DFT results

Task: estimate the r2SCAN+rVV10 result for SiS3 (P21/c).
Answer: calculated band gap 2.59 eV

Task: estimate the r2SCAN+rVV10 result for Zr3Se5 (R-3m).
Answer: calculated band gap 0.00 eV

Q: What does hybrid DFT (HSE06) give for Pb$_{5}$SnO$_{8}$ (P2/m)?
A: The calculated band gap is 2.44 eV.

Task: estimate the DFT (r2SCAN) result for In$_{2}$TaO$_{5}$ (P2/c).
Answer: calculated band gap 0.97 eV

Q: What does DFT (r2SCAN) give for HfMoCo$_{5}$Zn$_{2}$Sn (C2/m)?
A: The calculated band gap is 0.00 eV.

Task: estimate the G0W0 with spin-orbit coupling result for Ga$_{2}$TeSe$_{2}$ (I4$_{1}$md).
Answer: calculated band gap 2.82 eV

Task: estimate the r2SCAN+rVV10 result for Ba4As2Te (I-42d).
Answer: calculated band gap 1.43 eV

Task: estimate the hybrid DFT (HSE06) result for Na3HfRuO6 (R-3c).
Answer: calculated band gap 2.54 eV

Q: What does r2SCAN+rVV10 give for BiGeSe$_{4}$ (P3)?
A: The calculated band gap is 0.06 eV.

Task: estimate the r2SCAN+rVV10 result for LuCuTe$_{2}$ (R$\bar{3}$m).
Answer: calculated band gap 0.49 eV

Q: What does DFT (r2SCAN) give for LiLa7Fe6C14 (Amm2)?
A: The calculated band gap is 0.00 eV.

Task: estimate the r2SCAN+rVV10 result for ScMoSbO$_{6}$ (P2$_{1}$).
Answer: calculated band gap 0.00 eV